crystal & space group & case & functional & surface energy γ [J/m2] \\
\hline
Zr3O3N2(010) surface & Cm, No. 8 & terminated by Zr3O3N2 over Zr3O3N2 & r²SCAN & 1.21 \\
strontium titanium trioxide(10-11) surface & R-3c, No. 167 & terminated by a half layer of SrO over O & r²SCAN & 1.40 \\
trigonal tellurium(10-11) surface & - & terminated by Te over Te and Te & r2SCAN+rVV10 & 0.47 \\
indium orthoniobate(010) surface & C2/m, No. 12 & terminated by InNbO4 over InNbO4 & r²SCAN & 0.89 \\